First-principles data

* La2Y5Hf6N15 (space group Cm): r²SCAN shear modulus 100 GPa, Young's modulus 254 GPa
* AuGeP (space group R3m): r²SCAN shear modulus 37 GPa, Young's modulus 96 GPa
* Lu₃Mg₂GaHf₂O₁₂ (space group I4₁/acd): r²SCAN shear modulus 79 GPa, Young's modulus 203 GPa
* MgSnSb2 (space group I-42d): r²SCAN+rVV10 shear modulus 18 GPa, Young's modulus 47 GPa
* LiBa₄B₃N₆ (space group Im3̄m): PBEsol shear modulus 30 GPa, Young's modulus 79 GPa
* MgRu₄Os₂Al₂Si₇ (space group P1̄): r²SCAN shear modulus 123 GPa, Young's modulus 307 GPa
* Hf₂N₂IBr (space group P2₁/m): r²SCAN shear modulus 22 GPa, Young's modulus 54 GPa
* GdAgCd₁₀O₈S₄ (space group P1): r²SCAN shear modulus 20 GPa, Young's modulus 55 GPa
* ScCoGe (space group I4/mmm): r²SCAN shear modulus 61 GPa, Young's modulus 154 GPa
* LiY2CuSe4 (space group P21/c): r²SCAN shear modulus 25 GPa, Young's modulus 66 GPa
* Ac₂Si₂Se₇ (space group P2₁/c): r²SCAN shear modulus 14 GPa, Young's modulus 37 GPa
* Ba₆WO₆F₆ (space group R3̄): r²SCAN+rVV10 shear modulus 25 GPa, Young's modulus 67 GPa
* NaTi3Ru3AlTe (space group I-4m2): PBEsol shear modulus 50 GPa, Young's modulus 126 GPa
* chalcopyrite lithium indium selenide: r²SCAN shear modulus 15 GPa, Young's modulus 39 GPa
* ZrAu₃ (space group Pmmn): r²SCAN shear modulus 48 GPa, Young's modulus 130 GPa
* Na6MgCd3Sb2O12 (space group P2): r²SCAN shear modulus 55 GPa, Young's modulus 138 GPa
* Pt₂CuAg (space group R3̄m): r²SCAN+rVV10 shear modulus 72 GPa, Young's modulus 194 GPa
* YOsAl₂ (space group Cmcm): r²SCAN shear modulus 35 GPa, Young's modulus 93 GPa
* Mo₂₆Au (space group Im3̄m): r²SCAN shear modulus 113 GPa, Young's modulus 298 GPa
* KTi5As6 (space group R-3m): r²SCAN shear modulus 47 GPa, Young's modulus 118 GPa
* orthorhombic Sm₂TiO₅: r²SCAN shear modulus 65 GPa, Young's modulus 170 GPa
* ordered Ba₀.₅Ca₀.₅H₂ (space group P4/nmm): r²SCAN shear modulus 26 GPa, Young's modulus 63 GPa
* Cs₂Zn₃S₄ (space group Ibam): r²SCAN shear modulus 19 GPa, Young's modulus 47 GPa
* niobium monoxide (space group Pm3̄m): r²SCAN shear modulus 159 GPa, Young's modulus 395 GPa
* CsSc₂PaS₄ (space group R3̄m): PBEsol shear modulus 46 GPa, Young's modulus 115 GPa
* Co3NiGe4 (space group Pm): r²SCAN shear modulus 90 GPa, Young's modulus 225 GPa
* Pd3Sn2Ge (space group Pnma): r²SCAN shear modulus 42 GPa, Young's modulus 112 GPa
* BaLaAlTiO₆ (space group Pmmm): r²SCAN shear modulus 118 GPa, Young's modulus 294 GPa
* CuBe₂BS₄ (space group Pmn2₁): r²SCAN shear modulus 69 GPa, Young's modulus 171 GPa
* Ba4Cu3O6(O2) (space group Cmcm): r²SCAN+U+rVV10 shear modulus 36 GPa, Young's modulus 95 GPa
* Y₁₀Hf₁₃N₂₄ (space group P3̄m1): r²SCAN shear modulus 147 GPa, Young's modulus 362 GPa
* BeSc₂CO₂ (space group P6₃mc): r²SCAN shear modulus 98 GPa, Young's modulus 246 GPa